First-principles data

formula & system & method & remark & binding energy (positive if bound) relative to 2 separate atoms of interstitial H 7.0 Å into the 4H-SiC (Fermi level at the VBM of 4H-SiC) [eV] \\
\hline
Si vacancy with added 2 H near the interface of SiO2 on the polar faces of 4H-SiC & 3.2 Å inside 4H-SiC from interface 1, SiO2/4H-SiC on the (0001) Si face & r²SCAN & one site in one model; the defect moves or rebonds away from this site; a broken-symmetry spin state; not checked against measurements & 3.36 \\